{"compound": "aqueous equilibrium [Ce(H2O)8]³⁺ + H2O ⇌ [Ce(OH)(H2O)8]²⁺ + H⁺", "method": "PBE0-D3(BJ)/SMD//B3LYP-D4 with 12 explicit outer waters", "remark": "the same calculation in ωB97M-V/SMD missed its lab check; the method's mean absolute error on like measurements is 2.2 log units", "pKa value at 25 °C": 8.4}
{"compound": "In-Ga-Zn oxide (amorphous, 1:1:2 metal atomic ratio)", "system": "O atom (bonded to 2 In and 2 Zn; 3.05 Å from the defect) at an O vacancy holding two H (charge +2; as one H on metal and a hydroxyl; the missing O was bonded to 2 In and 2 Zn; nearest metals Zn at 1.8 Å, In at 2.1 Å, In at 2.4 Å, Zn at 3.0 Å and Ga at 3.4 Å)", "method": "r2SCAN", "remark": "not checked against measurements; a learned potential made the glass; without the cell's charged background, about 0.2 eV higher per unit of positive charge; with the core hole its sign may differ", "initial-state oxygen 1s core-electron binding energy minus its mean value in the film without defects [eV]": 0.18, "change in the atom's initial-state O 1s binding energy on introducing the defect [eV]": 0.11}
{"compound": "Mo adatom on pseudomorphic 2 ML Ir/Ru(0001)", "method": "transition-state theory on r²SCAN+rVV10", "remark": "not checked against measurements; the program warned about an electronic state; the added element's arrangement is assumed", "single-path hopping rate in the most favourable direction at 25 °C [s⁻¹]": 88, "single-path hopping rate in the most favourable direction at 100 °C [s⁻¹]": 12000, "single-path hopping rate in the most favourable direction at 250 °C [s⁻¹]": 3.3e+06, "single-path hopping rate in the most favourable direction at 400 °C [s⁻¹]": 7.4e+07}
{"compound": "β-Si₃N₄(0001) surface with 6.0 NH₂/nm² and 6.0 NH/nm²", "system": "reaction N-MoF5* + NH3 + NH3 → N-MoF4(NH2)* + NH3·HF (co-reactant's ligand exchange; following N-H* + MoF6 → N-MoF5* + HF; the grafted Mo is bonded to one N of the surface; one surface proton has also moved), in-plane supercell area 1.50 nm²", "method": "transition-state theory on HSE06-D3(BJ)//r²SCAN+rVV10", "remark": "r2SCAN+rVV10 missed its lab check on barriers; the products lie above the transition state; the relay never takes the proton", "log₁₀ of the first-order rate constant for reaction from the adsorbed state, in s⁻¹, at 100 °C": 1.5, "log₁₀ of the first-order rate constant for reaction from the adsorbed state, in s⁻¹, at 200 °C": 3.6, "log₁₀ of the first-order rate constant for reaction from the adsorbed state, in s⁻¹, at 300 °C": 5.0, "log₁₀ of the first-order rate constant for reaction from the adsorbed state, in s⁻¹, at 400 °C": 6.0}